Computed values

Q: What does r²SCAN+rVV10 give for dilute-limit Sb incorporation in 2H-tantalum disulphide (No. 194) (remark: it replaces Ta; with a chemical potential of -3.16 eV for the replaced atom)?
A: The solution energy E_sol (elemental solute reference) is 1.04 eV.

Task: estimate the r2SCAN meta-GGA result for a dilute V solute in ScHf4N5 (I4/m) (remark: it replaces Hf; with a chemical potential of -2.08 eV for the replaced atom).
Answer: solution energy E_sol (elemental solute reference) -0.92 eV